{"compound": "La4In2O", "space_group": "I4/mmm", "method": "r2SCAN+D3(BJ)", "DOS within ~0.4 eV of E_F [states/eV per atom]": 0.784}